| formula | space group | method | reflection dip wavelength λ_dip [nm] | reflectance at the dip minimum [%] |
|---|---|---|---|---|
| Ga₃Nb₁₂Si | Pmmm, #47 | r2SCAN | 460 | 52 |
| HfPdPtSc | F-43m, #216 | r2SCAN | 440 | 16 |
| AgSr₂Te₃ | Cmcm, #63 | r²SCAN+rVV10 | 680 | 8 |
| CaIn₂Sc | Fm-3m, #225 | r2SCAN | 700 | 48 |
| Al₂CoNi | P4/mmm, #123 | r2SCAN | 480 | 38 |
| In₅Ni₂Sc₄ | P2/m, #10 | r2SCAN | 440 | 48 |
| La4Pd12Zn | Im-3m | r2SCAN | 700 | 44 |
| HoNaO₈Pd₆ | Pm-3, #200 | r2SCAN | 550 | 30 |
| Cu2AgGa | Pmmn | r2SCAN | 480 | 37 |
| Cu₂MnO₄Sb | P-3m1, #164 | r²SCAN+U | 610 | 21 |
| Ir₄MgTi₃ | R-3m, #166 | r2SCAN | 580 | 48 |
| CSc₃Si | P4/mbm, #127 | r2SCAN | 430 | 40 |
| Y4As2TeSe | P2/m | r²SCAN+rVV10 | 700 | 10 |
| Y4Ga5Ge2 | P2/m | r2SCAN | 550 | 48 |
| Lu₅Pt₃ | P6₃/mcm, #193 | r2SCAN | 480 | 48 |
| FrGaP | Immm, #71 | r²SCAN+rVV10 | 740 | 20 |
| Al₈Sr₃Y | R3m, #160 | r2SCAN | 570 | 55 |
| Al₆HfMo | P4/mmm, #123 | r2SCAN | 560 | 48 |
| Mg5Ag4Al4 | I4/m | r2SCAN | 610 | 75 |
| ScCu2Sn2 | I4/mmm | r2SCAN | 440 | 48 |
| Co₂PtTe₄ | Fd-3m, #227 | r2SCAN | 460 | 46 |
| Al₇Ir₅Y₆ | P6₃/mcm, #193 | r2SCAN | 410 | 39 |
| Ag₆GeMg₅ | Immm, #71 | r2SCAN | 520 | 69 |
| CoGeZn | P4/nmm, #129 | r2SCAN | 580 | 40 |
| LaAu2Si2 | I4/mmm | r2SCAN | 730 | 47 |
| As₃Ca₂CuPd₄ | P-4m2, #115 | r2SCAN | 670 | 49 |
| Ag₂TiZn₄ | Cmmm, #65 | r2SCAN | 520 | 61 |
| Pb₈Te | I4/mmm, #139 | r2SCAN | 530 | 67 |
| ScTe₄Y₃ | Cmmm, #65 | r²SCAN+rVV10 | 490 | 9 |
| LiNi₂Si | Fm-3m, #225 | r2SCAN | 390 | 32 |
| Ag₂Cl₅Mg | C2/m, #12 | r²SCAN+rVV10 | 420 | 5 |
| RbSe₃SnSr | Cmcm, #63 | r²SCAN+rVV10 | 590 | 14 |